First-principles data

RPBE run on atomic H adsorbed on bare NiSi(010), in the setting Pnma, whose b is the shortest axis, coverage 0.89 per nm² (remark: the thin slab distorts; the surface is metastable, as it has a lower form) finished: shortest bond from adsorbate H to surface Si = 1.51 Å
r²SCAN+rVV10 run on atomic H adsorbed on Si(100)-(2×1), with one Br on each dimer atom, coverage 0.85 per nm² (remark: a bond of the surface opens) finished: shortest bond from adsorbate H to surface Si = 1.48 Å
rev-vdW-DF2 run on atomic H adsorbed on Ir(111) precovered with 7.8 Si per nm², 1.03 nm² cell finished: shortest bond from adsorbate H to surface Si = 1.50 Å